Computed values

DFT (r2SCAN) run on amorphous InGaZnO4 (cooled at 3 K/ps), 13 O atoms (those within 4 Å of the defect) at an O vacancy (charge 0; the missing O was bonded to 1 In and 2 Ga; nearest metals Ga at 1.5 Å, Ga at 1.7 Å, In at 2.4 Å, In at 3.2 Å and Ga at 3.6 Å) (remark: not checked against measurements; a learned potential made the glass) finished: mean initial-state ΔEB(O 1s) relative to the same atoms with no defect = -0.02 eV